{"compound": "monoclinic ZrO2", "space_group": "P21/c, monoclinic", "system": "F-F pair (F_i–F_i)", "method": "HSE06 hybrid DFT", "remark": "the host may rearrange around F_i–F_i(0); shallow levels aren't counted", "highest stable charge [e]": 0}
{"compound": "1:2 ordered perovskite Ba3MgTa2O9", "system": "Ta-site Ti (Ti_Ta)", "method": "r2SCAN with HSE06 band edges", "zero phonon line (electron capture at charge 0) [eV]": 3.89, "relaxation energy (electron capture at charge 0) [eV]": 1.23, "mean phonon energy (electron capture at charge 0) [meV]": 54, "lower bound on the Huang Rhys factor (electron capture at charge 0)": 22.8, "classical barrier to nonradiative capture (electron capture at charge 0) [eV]": 1.43, "emission peak if radiative (electron capture at charge 0) [eV]": 2.66}
{"compound": "monoclinic AuBO3", "space_group": "P21/c, monoclinic", "method": "r2SCAN+rVV10", "energy above hull [meV/atom]": 87, "cohesive energy [eV/atom]": 5.02, "density [g/cm³]": 7.33, "formation energy with spin-orbit coupling [eV/atom]": -1.307}
{"compound": "orthorhombic BiSeBr", "space_group": "Pnma, orthorhombic", "system": "(100)-oriented surface, Se-terminated, with Bi beneath", "method": "r2SCAN+rVV10", "outer atoms move out from slab middle (Se) [Å]": 0.06}
{"compound": "tetragonal Cu2GaAlTe4", "space_group": "I-4, tetragonal", "system": "Ga-on-Cu antisite defect (Ga_Cu), site 2a at 0 0 0, in the growth that favours it most", "method": "r2SCAN+rVV10 with HSE06 band edges", "remark": "further charges may be stable", "formation energy with Fermi level in mid gap [eV]": 1.51}
{"compound": "La6TaO12", "space_group": "R-3", "system": "(21-34) surface, ending in 2 O over La6TaO8", "method": "r2SCAN meta-GGA", "surface energy [J/m2]": 0.8}
{"compound": "AlVO4", "space_group": "P-1", "system": "F on O's site, site 2i at 0.25 0.8 0.53", "method": "r2SCAN with HSE06 band edges", "remark": "further charges may be stable", "transition level above valence band (+1/0) [eV]": 2.81, "transition level below conduction band (+1/0) [eV]": 1.90}
{"compound": "orthorhombic CeBS3", "space_group": "Pna21, orthorhombic", "system": "(010)-oriented surface, S-terminated, with S beneath", "method": "r2SCAN meta-GGA", "moment within spheres of topmost atoms (Ce) [μB]": 1.01}
{"compound": "ZnSe", "system": "diffusion of interstitial Cl, q = +1", "method": "RPA+ on r2SCAN's orbitals", "remark": "this method missed its lab check", "migration barrier (in all three dimensions) [eV]": 0.65}
{"compound": "HfSiO4", "space_group": "I41/amd", "system": "F on O's site next to P on Si's site", "method": "HSE06 hybrid DFT", "net spin moment (charge +2) [μB]": 0, "net spin moment (charge 0) [μB]": 0, "net spin moment (charge -4) [μB]": 0}
{"compound": "tetragonal Mo2Si", "space_group": "I4/mcm, tetragonal", "system": "(100)-oriented surface, Mo-terminated, with Si beneath", "method": "r2SCAN meta-GGA", "work function [eV]": 4.1}
{"compound": "alpha-P3N5", "space_group": "C2/c, monoclinic", "method": "r2SCAN meta-GGA", "energy above hull [meV/atom]": 0.0, "cohesive energy [eV/atom]": 4.68, "density [g/cm³]": 2.74, "experiment": "P3N5 (γ, Imm2): density 3.65 g/cm³"}
{"compound": "tetragonal DyPS4", "space_group": "I41/acd, tetragonal", "system": "S-site F (F_S), site 32g at 0.09 0.11 0.0", "method": "r2SCAN with HSE06 band edges", "zero phonon line (electron capture at charge 0) [eV]": 1.71, "relaxation energy (electron capture at charge 0) [eV]": 0.88, "mean phonon energy (electron capture at charge 0) [meV]": 39, "lower bound on the Huang Rhys factor (electron capture at charge 0)": 22.9, "classical barrier to nonradiative capture (electron capture at charge 0) [eV]": 0.20, "emission peak if radiative (electron capture at charge 0) [eV]": 0.83}
{"compound": "hexagonal Y3CuSiS7", "space_group": "P63, hexagonal", "system": "Cu-site Mg (Mg_Cu)", "method": "r2SCAN with HSE06 band edges", "remark": "further charges may be stable", "transition level above valence band (+1/0) [eV]": 2.71, "transition level below conduction band (+1/0) [eV]": 0.04}
{"compound": "Y3ONS2", "space_group": "C2/m", "system": "C on N's site, in the growth that favours it most", "method": "r2SCAN with HSE06 band edges", "formation energy with Fermi level at valence band top (charge +3) [eV]": 0.05, "formation energy with Fermi level at valence band top (charge +2) [eV]": 0.42, "formation energy with Fermi level at valence band top (charge +1) [eV]": 1.13, "formation energy with Fermi level at valence band top (charge 0) [eV]": 2.27, "formation energy with Fermi level at valence band top (charge -1) [eV]": 4.12}
{"compound": "monoclinic Ce4Tm11S22", "space_group": "C2/m, monoclinic", "system": "(100)-oriented surface, S-terminated, with Tm beneath", "method": "r2SCAN meta-GGA", "work function [eV]": 4.0}
{"compound": "wollastonite (CaSiO3)", "space_group": "P-1, triclinic", "system": "Si self-interstitial (Si_i)", "method": "HSE06 hybrid DFT", "transition level above valence band (+4/+2) [eV]": 2.54, "transition level below conduction band (+4/+2) [eV]": 4.13, "transition level above valence band (+2/+1) [eV]": 4.61, "transition level below conduction band (+2/+1) [eV]": 2.06, "transition level above valence band (-1/-2) [eV]": 5.74, "transition level below conduction band (-1/-2) [eV]": 0.93}
{"compound": "rhombohedral Ba3Al3As5", "space_group": "R-3c, rhombohedral", "system": "Al-site vacancy (V_Al), site 18e at 0.27 0 0.25", "method": "HSE06 hybrid DFT", "transition level above valence band (-1/-3) [eV]": 1.23, "transition level below conduction band (-1/-3) [eV]": 0.72}
{"compound": "triclinic C4H6FKN2O6S", "space_group": "P-1, triclinic", "method": "r2SCAN+rVV10", "calculated layer band gap [eV]": 4.70, "calculated layer least direct gap [eV]": 4.72}
{"compound": "orthorhombic ordered Ga0.5Al0.5N", "space_group": "Pmc21, orthorhombic", "system": "Ga-site Mg (Mg_Ga)", "method": "r2SCAN with HSE06 band edges", "remark": "further charges may be stable", "transition level above valence band (0/-1) [eV]": 0.79, "transition level below conduction band (0/-1) [eV]": 3.59}
{"compound": "orthorhombic Cd2ZnSe2S", "space_group": "Cmc21, orthorhombic", "system": "neutral Cd-site vacancy (V_Cd), Cd-rich", "method": "r2SCAN+rVV10", "change of net moment [μB]": 0.0}
{"compound": "orthorhombic MgFeCrO4", "space_group": "Imma, orthorhombic", "system": "(001)-oriented surface, terminated by a half-occupied layer of Mg, with 2 O beneath, from the bulk band edges", "method": "r2SCAN+U", "electron affinity [eV]": 3.4}
{"compound": "orthorhombic MnCo6Al5", "space_group": "Cmmm, orthorhombic", "system": "(021)-oriented surface, terminated by a half-occupied layer of Al, with Co, Al, Co, Al, Co and Mn beneath", "method": "r2SCAN meta-GGA", "moment within spheres of topmost atoms (Mn) [μB]": 3.22}
{"compound": "zinc-blende GaSb", "space_group": "F-43m", "system": "Sb vacancy", "method": "r2SCAN meta-GGA", "remark": "v_Sb(-1) can rearrange into a lower defect; v_Sb can rearrange into a lower defect", "transition level above valence band (+1/-1) [eV]": 0.19}